Simulation summary

| Compound | Space group | Functional | Remark | Compression modulus [GPa] | measured |
|---|---|---|---|---|---|
| half-Heusler LiMgBi | F-43m, no. 216 | optB88-vdW | - | 32 | - |
| TiWAl | P-6m2, no. 187 | EAM (force field) | - | 135 | - |
| rocksalt AlN | - | DFT (PBEsol) | - | 263 | bulk modulus 221 GPa (rocksalt) |
| Be2YNbSi2 | P-3m1 | MACE-MPA-0 (machine-learned potential) | - | 125 | - |
| Nb5Al2C3 | R-3m, no. 166 | PET-OMAD-S (machine-learned potential) | - | 173 | - |
| CdZn3S2Se2 | R3m, no. 160 | MACE-MPA-0 (machine-learned potential) | - | 57 | - |
| Cu2HOI | Pnma, no. 62 | DFT (PBEsol) | - | 32 | - |
| LiCd7 | P-6m2, no. 187 | MACE-MPA-0 (machine-learned potential) | - | 34 | - |
| rocksalt MgTe | - | PET-MAD-S 1.6 (machine-learned potential) | - | 45 | - |
| KYAg10 | P6/mmm, no. 191 | PET-OMAD-S (machine-learned potential) | - | 79 | - |
| Ba3HfSn2O9 | P4/mmm, no. 123 | SevenNet-0+D3(BJ) (machine-learned potential) | - | 149 | - |
| Mg3Pd3As4 | P-43m, no. 215 | DFT (PBEsol) | - | 80 | - |
| BiNiO3 | R3c, no. 161 | MACE-MPA-0 (machine-learned potential) | doubtful: it relaxed to a cell whose proportions differ from the given one's by over 8% | 136 | - |
| BaFe2PSb | I4mm, no. 107 | MACE-MPA-0 (machine-learned potential) | - | 95 | - |
| CoAg3Cu2 | P4mm, no. 99 | EAM (force field) | - | 119 | - |
| AuO2 | Fd-3m, no. 227 | MACE-MPA-0 (machine-learned potential) | - | 99 | - |